Computed values

Compound; Case; Method; Remark; Result
hexagonal BN; complex of a N antisite on the B site and Mg substituting for B, at the experimental lattice parameters, charge state +1; r2SCAN; such values missed their lab check; N 1s binding energy shift relative to defect-free bulk in the initial-state approximation (single atom 3.1 Å from the defect centre) 3.95 eV
wurtzite AlN; complex of Y substituting for Al and C substituting for N, defect charge of +3; r2SCAN; "such values missed their lab check; an unsure alignment"; "N 1s binding energy shift relative to defect-free bulk in the initial-state approximation (single atom 2.5 Å from the defect centre) 3.69 eV; N 1s binding energy shift relative to defect-free bulk in the initial-state approximation (single atom 2.8 Å from the defect centre) 0.93 eV; N 1s binding energy shift relative to defect-free bulk in the initial-state approximation (single atom 2.9 Å from the defect centre) 1.57 eV; N 1s binding energy shift relative to defect-free bulk in the initial-state approximation (single atom 3.0 Å from the defect centre) 1.20 eV; initial-state N 1s core-level binding-energy shift relative to the perfect crystal, averaged over 2 atoms 3.1 Å from the defect center 0.81 eV; N 1s binding energy shift relative to defect-free bulk in the initial-state approximation (single atom 3.3 Å from the defect centre) 1.76 eV"